Calculated properties

Calculations on ordered Sn<sub>1.5</sub>Si<sub>1.5</sub>C (space group P3m1, trigonal) with WC yield a volume of 18.1 Å³/atom.
Calculations on Zn<sub>2</sub>TiSnO<sub>6</sub> (space group R3, rhombohedral) with r2SCAN yield a volume of 10.7 Å³/atom.
Calculations on ZnV2Te4 (space group C2/m) with r2SCAN yield a volume of 24.9 Å³/atom.
With HSE06, we obtain for Ca<sub>2</sub>RhAuN (space group P4/mmm, tetragonal) a volume of 19.1 Å³/atom.
Calculations on NbPd2Pt (space group P4/mmm) with MACE-MPA-0 (machine-learned potential) yield a volume of 15.8 Å³/atom.
With PBEsol, we obtain for ordered In<sub>0.25</sub>Al<sub>0.75</sub>Sb (space group Pmm2, orthorhombic) (uniaxial strain ε = -0.8% along [100]) a volume of 30.3 Å³/atom.
With GFN1-xTB (tight binding), we obtain for ordered Sn<sub>0.25</sub>Si<sub>0.25</sub>Ge<sub>0.5</sub> (space group P3m1, trigonal) (external pressure of 3 GPa) a volume of 24.5 Å³/atom.
Calculations on Sc3VP4 (space group P3m1) with r2SCAN yield a volume of 17.5 Å³/atom.